DFT-r2SCAN predicts that an As atom occupying a N lattice site (site 2 of 2) in triclinic MgSc₃N [P1, no. 1] (1 in every 6 substituted) has a density of states N(E) averaged over approximately E_F ± 0.4 eV of 0.873 states/eV per atom.